{"compound": "Li3AuO4", "space_group": "Cmmm", "method": "r²SCAN", "D_calc [g/cc]": 6.34, "energy relative to competing phases [meV atom⁻¹]": 134, "energy of cohesion [eV atom⁻¹]": 3.62}
{"compound": "HfInB", "space_group": "P3̄m1", "system": "no spin", "method": "r²SCAN", "volume per atom [Å³/atom]": 16.3}
{"compound": "beta-Ga2O3", "space_group": "C2/m", "method": "HSE", "formation energy from the elements [eV atom⁻¹]": -1.96, "measured": "formation enthalpy = -1080 kJ/mol (298 K)"}
{"compound": "CsCrO2", "space_group": "Pna21", "method": "r2SCAN+U", "formation energy from the elements [eV atom⁻¹]": -1.83}